Simulation summary

* Th3Mn (space group Cmcm): r2SCAN meta-GGA energy of formation 0.1 eV/atom
* GdMgBO₄ (space group Pnma): r2SCAN meta-GGA energy of formation -3.2 eV/atom
* Hf₃ZnC₂Bi (space group R3m): r2SCAN meta-GGA energy of formation -0.7 eV/atom
* La₃Mg₂Si₃ (space group P6₃/mcm): r2SCAN+rVV10 energy of formation -0.5 eV/atom
* La11Al12O35 (space group Amm2): r2SCAN meta-GGA energy of formation -3.5 eV/atom
* CsTi18Ga6C9O6 (space group P-31m): r2SCAN meta-GGA energy of formation -1.4 eV/atom
* CsCuMo₂O₈ (space group P3̄): r2SCAN+U energy of formation -1.7 eV/atom
* BaHgTe₂ (space group I4/mcm): r2SCAN+rVV10 energy of formation -1.1 eV/atom